First-principles data

1. Si2CGe (space group P3m1), (11-20) surface, 6.8 Å film: GGA-PBE (remark: doubtful: the gap is so narrow that the bands may be crossed or inverted) calculated band gap 0.1 eV